First-principles data

PET-OMat-S (machine-learned potential) predicts that Hg2MgHfSe4 [P-3m1] has an elastic constant C11 of 12.70 GPa, an elastic constant C12 of 53.04 GPa, an elastic constant C13 of 10.65 GPa, an elastic constant C33 of 38.83 GPa and an elastic constant C44 of 0.75 GPa.